DFT results

r²SCAN+rVV10 run on AuTa2Se6 (C2/m) finished: optical reflectivity R at 450 nm = 38 %, optical reflectivity R at 550 nm = 37 %, optical reflectivity R at 633 nm = 36 %, optical reflectivity R at 650 nm = 35 %